crystal	space group	case	functional	cell volume per atom [Å³/atom]
LiCaAgAl	F4̄3m	under 5 GPa	PBE	18.4